one added water molecule (whole or as two hydroxyls) in amorphous InGaZnO4, at a site beside a void where it rests at charge 0 as two hydroxyls, with O bonded to Ga at 1.96 Å, Zn at 2.12 Å, In at 2.40 Å, and O bonded to Ga at 1.98 Å, Zn at 1.99 Å by HSE06 hybrid DFT (remark: a learned potential made the glass; not checked against measurements, and a related check on crystals missed; one site in one model) → energy as two hydroxyls less that as the whole molecule -0.46 eV